1. c-silicon, substitutional Ti (Ti_Si), charge -1, spin 1/2, about D2d symmetry, nucleus: Ti with 4 Si at 2.50 Å, part of the defect and with the most spin: DD-PBE0 on HSE06 geometries (remark: not checked against measurements; sensitive to the k-mesh) ⁴⁷Ti QCC 14.9 MHz
2. anatase (titanium dioxide), Cu substitutional on Ti (Cu_Ti), charge -1, spin 1, about D2d symmetry, nucleus: Ti with 6 O at 1.90 to 2.01 Å, 3.01 Å from the atom with the most spin, mean of 4 alike: DD-PBE0 on HSE06 geometries (remark: not checked against measurements) ⁴⁷Ti QCC -6.78 MHz